First-principles data

- rhombohedral C2 K1 O6 Sc1 (space group R-3, No. 148), substrate: GaN(0001): DFT-r2SCAN ε_misfit on GaN(0001) (best simple lattice match) 9.5 %, in-plane strain for the best match to the GaN(0001) substrate without symmetry breaking 9.5 %, misfit strain ε on the GaN(0001) substrate (optimal simple match with symmetry preserved) 9.5 %, minimum matching area on GaN(0001) within 2% lattice mismatch 184 Å²